Simulation summary

TiWO4 [Pmma], (100) facet, 7.9 Å film / r²SCAN (remark: doubtful: it includes the strain energy of another functional's geometry) / surface formation energy: 1.06 J m⁻²
TiP-type zirconium monoarsenide, (11-20) facet, 7.6 Å film / r²SCAN (remark: doubtful: it includes the strain energy of another functional's geometry) / surface formation energy: 1.50 J m⁻²
Fe2MoTi [P4/mmm], (110) facet, 6.3 Å film / GGA-PBE / surface formation energy: 2.38 J m⁻²
GeSi2N4 [P21/m], (010) surface, 7.4 Å film / SCAN (remark: doubtful: it includes the strain energy of another functional's geometry) / surface formation energy: 2.73 J m⁻²
Ni4Pd [C2/m], (001) facet, 10.6 Å film / r²SCAN / surface formation energy: 2.56 J m⁻²
BaPI [Cc], (010) facet, 10.2 Å film / PET-OMAD-S (machine-learned potential) (remark: doubtful: the cells may differ in a second way, such as a distortion that only some of them made, so their differences needn't come from the stated change) / surface formation energy: -0.44 J m⁻²
HgZn5Te6 [Cm], (010) surface, 13.0 Å film / r²SCAN / surface formation energy: 0.31 J m⁻²
ordered Zr0.5Ti0.5N [P-6m2], (11-20) facet, 7.6 Å film / PET-OMat-S (machine-learned potential) / surface formation energy: 2.08 J m⁻²
lautite (CuAsS) [Pnma], (100) surface, 11.2 Å film / PBE+D3 (remark: doubtful: it includes the strain energy of another functional's geometry) / surface formation energy: 0.74 J m⁻²
In2AlCu3O6 [C2/m], (010) facet, 4.7 Å film / MACE-MPA-0 (machine-learned potential) / surface formation energy: 1.04 J m⁻²
HgAs2O6 [P-31m], (11-20) facet, 5.0 Å film / GGA-PBEsol (remark: doubtful: it includes the strain energy of another functional's geometry) / surface formation energy: 0.68 J m⁻²
B2 nickel monoaluminide [Pm-3m], (110) facet, 18.2 Å film / GGA-PBE (remark: doubtful: it includes the strain energy of another functional's geometry) / surface formation energy: 1.52 J m⁻²
cupric oxide [P42/mmc], (101) facet, 15.1 Å film / rSCAN (remark: doubtful: it includes the strain energy of another functional's geometry) / surface formation energy: 0.81 J m⁻²
In2AlSb3 [P3m1], (11-20) surface, 4.5 Å film / LDA / surface formation energy: 0.49 J m⁻²
geikielite (MgTiO3) [R-3], (0001) surface, 4.6 Å film / GGA-PBE (remark: doubtful: it includes the strain energy of another functional's geometry) / surface formation energy: 1.10 J m⁻²
AgSe [F-43m], (110) surface, 8.3 Å film / GGA-PBEsol / surface formation energy: 0.35 J m⁻²
tetragonal lithium indium oxide, (110) facet, 7.7 Å film / SevenNet-l3i5 (machine-learned potential) / surface formation energy: 1.35 J m⁻²
Cs3BrI2 [P4/mmm], (110) facet, 6.3 Å film / GGA-PBEsol / surface formation energy: 0.13 J m⁻²
GaMn3 [P63/mmc], (0001) facet, 4.0 Å film / PET-OMat-S (machine-learned potential) / surface formation energy: 1.63 J m⁻²
Si4C3Ge [Cm], (010) facet, 4.8 Å film / revPBE (remark: doubtful: it includes the strain energy of another functional's geometry) / surface formation energy: 1.21 J m⁻²
Pt3W [I4/mmm], (100) facet, 5.9 Å film / MACE-MPA-0 (machine-learned potential) / surface formation energy: 2.20 J m⁻²
titanium monoboride [Pnma], (010) facet, 9.1 Å film / GGA-PBEsol / surface formation energy: 3.48 J m⁻²
NbVO4 [I-4m2], (100) facet, 7.8 Å film / GGA-PBE / surface formation energy: 0.61 J m⁻²
CoIrSi2 [P21], (001) facet, 4.6 Å film / GGA-PBE / surface formation energy: 1.46 J m⁻²
InGaAlP3 [P3m1], (11-20) surface, 6.0 Å film / LDA (remark: doubtful: it includes the strain energy of another functional's geometry) / surface formation energy: 0.97 J m⁻²
γ-aluminum hydride, (010) facet, 11.0 Å film / GGA-PBEsol / surface formation energy: 0.50 J m⁻²
magnesium telluride [P63mc], (10-10) facet, 8.0 Å film / GGA-PBE / surface formation energy: 0.33 J m⁻²
MgGaAlO4 [R3m], (11-20) facet, 4.8 Å film / PET-OMAD-S (machine-learned potential) / surface formation energy: 0.96 J m⁻²
Zn3S2Se [P3m1], (11-20) facet, 3.9 Å film / PBE+D3(BJ) (remark: doubtful: it includes the strain energy of another functional's geometry) / surface formation energy: 0.51 J m⁻²
bismuth antimonide [R3m], (11-20) facet, 11.1 Å film / SevenNet-l3i5 (machine-learned potential) / surface formation energy: 0.35 J m⁻²
sodium bismuth sulfide [R-3m], (11-20) facet, 8.0 Å film / MACE-MPA-0 (machine-learned potential) / surface formation energy: 0.36 J m⁻²
NbTiP2 [Imm2], (100) facet, 5.0 Å film / GGA-PBEsol (remark: doubtful: it includes the strain energy of another functional's geometry) / surface formation energy: 2.55 J m⁻²